GaTe, sheet | LDA (VWN) | calculated lowest direct bandgap: 1.873 eV
ZnSn2CdO4 [Cm], on the lattice of ZnSn2GeO4 | DFT (PBE) | calculated lowest direct bandgap: 1.024 eV